| Crystal | Space group | System | Functional | Remark | Specific surface energy [J/m2] |
|---|---|---|---|---|---|
| monoclinic Na2HOBr(010) | P21/m | 3.7 Å film | DFT (PBEsol) | doubtful: this method may have relaxed the cell to another structure than the given one | 0.29 |
| Y6MnAs2 | P-62m | (10-10) surface, 6.7 Å film | HSE06 hybrid DFT | doubtful: it includes the strain energy of another functional's geometry | 0.84 |
| tetragonal Ni4CaSb2(001) | P42/mnm | 9.8 Å film | DFT (PBEsol) | - | 1.44 |
| tetragonal ordered GaAs0.6Sb0.4(100) | I-4m2 | 8.3 Å film | DFT (PBEsol) | - | 0.60 |
| Fe2GeO5 | Cmcm | (001) surface, 9.4 Å film | rigid-ion Morse (force field) | - | 2.34 |
| MoPd5 | Cmmm | (010) surface, 17.4 Å film | MEAM (force field) | - | 1.56 |
| orthorhombic Ag2K2GeS4(001) | Fddd | 15.5 Å film | HSE12s | doubtful: it includes the strain energy of another functional's geometry | 0.19 |
| rhombohedral ordered InP0.8As0.2(11-20) | R-3m | 7.7 Å film | HSE06 hybrid DFT | doubtful: it includes the strain energy of another functional's geometry | 0.58 |
| tetragonal Zr5Se4(001) | I4/m | 3.6 Å film | r2SCAN meta-GGA | - | 1.22 |
| LiMgCl2Br | P21/m | (001) surface, 9.0 Å film | r2SCAN+rVV10 | - | 0.36 |
| tetragonal SnIn3(100) | I4/mmm | 9.4 Å film | HSE06 hybrid DFT | doubtful: it includes the strain energy of another functional's geometry | 0.41 |
| orthorhombic IrZr(001) | Cmcm | 4.3 Å film | HSE06 hybrid DFT | doubtful: it includes the strain energy of another functional's geometry | 1.98 |
| monoclinic ordered Hg0.6Zn0.4Te(100) | C2 | 10.0 Å film | DFT (PBEsol) | - | 0.46 |
| orthorhombic Sn2IrEu(010) | Cmcm | 11.0 Å film | CHGNet 0.3.0 (machine-learned potential) | - | 0.32 |
| tetragonal Sn2AlTi5(100) | I4/mcm | 10.5 Å film | r2SCAN meta-GGA | - | 1.82 |
| orthorhombic Sn2SrSe3(110) | Pmc21 | 11.3 Å film | DFT (PBEsol) | - | 0.38 |
| rhombohedral Ga2RuCa(11-20) | R-3m | 4.2 Å film | DFT (PBEsol) | - | 1.11 |
| tetragonal TiCeGe(001) | P4/nmm | 15.5 Å film | MACE-MPA-0 (machine-learned potential) | - | 0.51 |
| triclinic Cu13Pt2(100) | P-1 | 10.6 Å film | EAM (force field) | - | 1.86 |
| orthorhombic Ga2AuBa(001) | Cmcm | 3.6 Å film | HSE06 hybrid DFT | doubtful: it includes the strain energy of another functional's geometry | 0.80 |
| tetragonal MoV(001) | P4/nmm | 12.2 Å film | r2SCAN+D3(BJ)+SOC | doubtful: it includes the strain energy of another functional's geometry | 4.08 |
| orthorhombic ZnGeO3(100) | Pnma | 7.6 Å film | DFT (PBEsol) | - | 1.12 |
| tetragonal Pd2HfSr(110) | P4/mmm | 9.6 Å film | r2SCAN meta-GGA | - | 0.89 |
| BaLa2Zn3 | P4/mmm | (110) surface, 8.0 Å film | DFT (PBEsol) | - | 0.74 |
| Ta2Se3 | P21/m | (110) surface, 8.9 Å film | GAM | doubtful: it includes the strain energy of another functional's geometry | 0.83 |
| hexagonal In3Ir2Ti3(10-10) | P-62m | 12.6 Å film | HSE06 hybrid DFT | doubtful: it includes the strain energy of another functional's geometry | 1.97 |
| rhombohedral NiRhBa2(11-20) | R3m | 4.2 Å film | HISS | doubtful: it includes the strain energy of another functional's geometry | 0.33 |
| FeNiZn2 | P4/mmm | (110) surface, 7.4 Å film | vdW-DF2 | doubtful: it includes the strain energy of another functional's geometry | 1.07 |
| rhombohedral Cu5NiPt2(11-20) | R3m | 3.9 Å film | r2SCAN meta-GGA | - | 1.94 |
| tetragonal GaIn2As2Sb(100) | I-4m2 | 10.7 Å film | DFT (PBEsol) | - | 0.50 |
| CrNi5 | P-62m | (10-10) surface, 11.0 Å film | HSE06 hybrid DFT | doubtful: it includes the strain energy of another functional's geometry | 1.49 |
| BaVSn2F8 | P-1 | (010) surface, 11.0 Å film | vdW-DF2 | doubtful: it includes the strain energy of another functional's geometry | 0.25 |